Computed values

α-cristobalite SiO2(101) surface with 2.4 OSi(CH3)3 and 2.4 OH groups per nm², C atom (in a molecule with no bond to the surface; bonded to 2 H and 2 C; one of 2 alike) of intact adsorbed BuNH2, coverage = 0.61/nm2; HSE06 ΔSCF on r2SCAN+rVV10 geometries (remark: not checked against measurements; one of several forms of this termination); core-level C 1s binding-energy shift (relative to C bonded to 2 H and 2 C in gaseous BuNH2, a mean over 2 such atoms) -0.82 eV